We ran G₀W₀@r2SCAN + r2SCAN relaxation energies on a substitutional carbon impurity at the oxygen site (C_O) in α-Al2O3 (remark: a charge may not be stable; an unsure finite-size correction; the carriers may be the host's own; the host's gap may be too narrow; not converged with the cell's size; not checked against measurements) and found that its transition level above valence band (+6/+5) is 1.00 eV.
We ran DD-r2SCAN on a pair made of a substitutional nitrogen impurity at the oxygen site and a substitutional magnesium impurity at the zinc site (N_O–Mg_Zn) in monoclinic ZnGaInO4 in P2/m (with an ordered cation distribution, O site with local environment 2 Ga + 2 Zn, mean neighbour distance 2.03 Å, net spin moment 1 μB when the charge is +2 and 0 μB when it is +1, in a metastable geometry when it is +2) (remark: one charge is never the lowest (negative U); the pair isn't bound at some charges) and found that its transition level above valence band (+2/+1) is 1.65 eV and its transition level below conduction band (+2/+1) is 2.44 eV.